Computed values

α-quartz SiO2 in P3221, interstitial H, charge -1
functional: r²SCAN
net Bader charge of one silicon atom located 2.8 Å from the centre of the defect: 3.22 e
net Bader charge of one oxygen atom located 2.9 Å from the centre of the defect: -1.62 e
net Bader charge of one silicon atom located 3.0 Å from the centre of the defect: 3.23 e
net Bader charge of one silicon atom located 3.1 Å from the centre of the defect: 3.23 e
net Bader charge of one oxygen atom located 3.2 Å from the centre of the defect: -1.62 e
net Bader charge of one oxygen atom located 3.3 Å from the centre of the defect: -1.60 e

TiN(111), with a full layer of NH in the places of the next N, Si atom (in C3H9Si; bonded to 3 C, and to N of the surface) of the adsorbed product of the step N-H* + SiMe3(NMe2) → N-SiMe3* + HNMe2, coverage 1.08 per nm²
functional: r²SCAN on r²SCAN+rVV10 geometries
remark: an idealized termination; the product may have lower forms
initial-state Bader charge of Si (no core hole): 2.85 e

bare Cu(100), Si atom (in SiH2; bonded to 2 H, and to 4 Cu of the surface) of reacted SiH4 (split into SiH2 (on Cu) and 2 × H (on Cu)), coverage 0.99 per nm²
functional: r²SCAN on r²SCAN+rVV10 geometries
remark: other products may be lower
initial-state Bader charge of Si (no core hole): 1.77 e
final-state Bader charge of Si, including the core-hole charge: 0.69 e
increase in the adsorbate's Bader electron population with the core hole (an overestimate of the charge transfer): 1.42

(100)-oriented Si₀.₅Ge₀.₅ in the 2×1 dimer reconstruction with one chemisorbed H at every dimer atom, surface Si atom (bonded to H, Si and Ge, and to Br of the adsorbate; level with the adsorbate-free surface's top heavy atom) beside reacted Br2 (split into Br (on Ge) and Br (on Si)), coverage 0.82 per nm²
functional: r²SCAN on r²SCAN+rVV10 geometries
remark: one random arrangement of the alloy; other products may be lower
initial-state Bader charge of Si (no core hole): 1.31 e
final-state Bader charge of Si, including the core-hole charge: 0.21 e

adsorbate-free Al(111), Si atom (bonded to N and 3 C) of intact adsorbed SiMe3(NMe2), coverage 0.91 per nm²
functional: r²SCAN on r²SCAN+rVV10 geometries
remark: the hole is probably overscreened in this small cell
final-state Bader charge of Si, including the core-hole charge: 2.02 e
increase in the adsorbate's Bader electron population with the core hole (an overestimate of the charge transfer): 0.37

clean CoSi₂(111) surface with Si–Co–Si trilayer termination, Si atom (in C2H6ClSi; bonded to 2 C and Cl, and to Co of the surface) of reacted SiMe2Cl2 (split into C2H6ClSi (on Co) and Cl (on Co and Si)), coverage 0.91 per nm²
functional: r²SCAN on r²SCAN+rVV10 geometries
remark: other products may be lower
initial-state Bader charge of Si (no core hole): 2.12 e
final-state Bader charge of Si, including the core-hole charge: 1.25 e
increase in the adsorbate's Bader electron population with the core hole (an overestimate of the charge transfer): 0.91

Si(100)-p(2×2) (clean, buckled dimers), surface Si atom (bonded to 3 Si, and to O of the adsorbate; 0.4 Å below the adsorbate-free surface's top heavy atom) beside intact adsorbed CO2, coverage 0.85 per nm²
functional: r²SCAN on r²SCAN+rVV10 geometries
initial-state Bader charge of Si (no core hole): 0.53 e
final-state Bader charge of Si, including the core-hole charge: -0.38 e

silicon in place of an titanium atom in amorphous TiN, mean over sites
functional: r²SCAN
remark: a learned potential made the glass
Bader charge on the Si atom: 2.57 e
Bader volume of Si: 6.0 Å³
Si magnetic moment: 0.0 μB
nearest-neighbour distance from Si: 1.77 Å

Ru in P63/mmc, Si on Ru's site at the I2 stacking fault on (0001)
functional: r²SCAN
QTAIM charge of Si in the site adjacent to the fault plane: 0.26 e
nearest-neighbor distance of Si on the site nearest the fault plane: 2.676 Å
Q_Bader(Si), far from the fault: 0.34 e
nearest-neighbor distance of Si far from the fault: 2.634 Å
relaxation volume far from the fault: -0.9 Å³

β-Si₃N₄, Rh substituting for Si, charge +1, atom: Si with 4 N at 1.71 to 1.75 Å, 2.9 Å from the defect
functional: r²SCAN
ground-state partial charge on silicon from Bader analysis: 3.08 e
Bader charge difference Δq of Si (defective minus pristine crystal): 0.00 e

TaN in No. 187, Si hopping between interstitial positions
functional: r²SCAN
silicon Bader net charge in the minimum-energy state: -0.02 e
Si magnetic moment in the lowest-energy configuration: 0.0 μB
ground-state relaxation volume: 21.1 Å³
minimum Si-N distance in the ground state: 1.78 Å

Si_i in amorphous Ti₃₈B₂₅N₃₇, relaxed from the largest voids, mean over sites
functional: r²SCAN
remark: a learned potential made the glass
atoms-in-molecules (AIM) charge on Si at the saddle of the easiest diffusion jump: 1.18 e
Bader volume of Si at the saddle point of the lowest-barrier hop: 11.6 Å³
magnetic moment of Si at the easiest hop's saddle: 0.0 μB
nearest-neighbour distance of Si at the saddle point of the lowest-barrier hop: 1.73 Å